First-principles data

We ran r2SCAN+rVV10 with HSE06 band edges on a cubic Au(100) contact on orthorhombic KO(010) (remark: this method failed a lab check: a barrier's change between two metals on one substrate) and found that its Schottky barrier to the conduction band is 3.27 eV and its Schottky barrier to the valence band is 0.967 eV.

When the Co3Ta/Al2O3 interface is calculated with r2SCAN (remark: a learned potential made the glass), the work function of the metal surface exposed by separating the interface is 4.25 eV and the unrelaxed interfacial separation energy per unit area is 2.23 J m⁻².